transition-state theory on HSE06-D3(BJ)//r2SCAN+rVV10 run on hydroxylated α-cristobalite SiO2(101) (single silanols, 4.9 OH/nm²), reaction O-InMe(dmp)* + H2O → O-In(OH)(dmp)* + CH4 (co-reactant's ligand exchange; following O-H* + InMe2(dmp) → O-InMe(dmp)* + CH4; the grafted In is bonded to one O of the surface; dmp = 3-dimethylaminopropyl), in-plane supercell area of 1.63 nm² (remark: r2SCAN+rVV10 missed its lab check on barriers) finished: log_10 r for barrier crossing from the gas phase (r in s⁻¹ per unoccupied site, p = 1 Torr, T = 100 °C) = -7.2, log_10 r for barrier crossing from the gas phase (r in s⁻¹ per unoccupied site, p = 1 Torr, T = 200 °C) = -5.4, log_10 r for barrier crossing from the gas phase (r in s⁻¹ per unoccupied site, p = 1 Torr, T = 300 °C) = -4.3, log_10 r for barrier crossing from the gas phase (r in s⁻¹ per unoccupied site, p = 1 Torr, T = 400 °C) = -3.5, lg(k/s⁻¹) for passage over the barrier from the adsorbed state at 100 °C = -4.8, lg(k/s⁻¹) for passage over the barrier from the adsorbed state at 200 °C = -1.2